Computed values

Calculations on a dilute solid solution of ruthenium in ordered TiGe0.5Si1.5 (Pmmn) with DFT (r2SCAN) yield a solution energy of Ru relative to its pure element of -0.26 eV, an enthalpy of dissolution per Ru atom at saturation of 1.34 eV and a Ru solute misfit volume ΔV of 1.1 Å^3.